Simulation summary

When the (010) surface of Mn2Rh3Si (space group Cmmm) (6.3 Å film) is calculated with r2SCAN+SOC (remark: doubtful: it includes the strain energy of another functional's geometry), the γ$_{surf}$ is 1.89 J/m^2.
We ran PET-OMat-S (machine-learned potential) on the (101) Ag$_4$SnSb surface (space group P4/mmm, #123) (film thickness 13.6 Å) and found that its γ$_{surf}$ is 0.52 J/m^2.
When the (11-20) SrPdGa$_2$ surface (space group R-3m, #166) (film thickness 10.8 Å) is calculated with r²SCAN (remark: doubtful: it includes the strain energy of another functional's geometry), the γ$_{surf}$ is 0.93 J/m^2.
When the (010) surface of CaMg5Se6 (space group C2/m) (5.9 Å film) is calculated with HISS+SOC (remark: doubtful: it includes the strain energy of another functional's geometry), the γ$_{surf}$ is 1.01 J/m^2.
When the (010) TiIr surface (space group Cmcm, #63) (film thickness 12.2 Å) is calculated with WC (remark: doubtful: it includes the strain energy of another functional's geometry), the γ$_{surf}$ is 2.70 J/m^2.
We ran GGA-PBEsol on the (010) Sr$_3$SSe$_2$ surface (space group Immm, #71) (film thickness 6.1 Å) and found that its γ$_{surf}$ is 0.39 J/m^2.
When the (11-20) Ti$_2$AgAl$_3$ surface (space group P3m1, #156) (film thickness 7.3 Å) is calculated with EAM (force field), the γ$_{surf}$ is 1.20 J/m^2.
We ran HISS on the (10-11) Nb$_6$Ni$_7$ surface (space group R-3m, #166) (film thickness 4.1 Å) (remark: doubtful: it includes the strain energy of another functional's geometry) and found that its γ$_{surf}$ is 2.72 J/m^2.